Simulation summary

DFT-HSE06 gives a two-dimensional crystal of tin diselenide (SnSe<sub>2</sub>) a calculated widest gap near the Fermi level of 1.454 eV and a calculated gap between filled and empty levels of 1.454 eV.
vdW-DF-C09 predicts that the Hf<sub>Ta</sub> defect (site 2 of 2) in NiTiTa<sub>2</sub>O<sub>8</sub> (nickel titanium tantalum oxide) (Imm2) (1/6 substitution) has a calculated widest gap near the Fermi level of 0.203 eV and a calculated gap between filled and empty levels of 0.000 eV.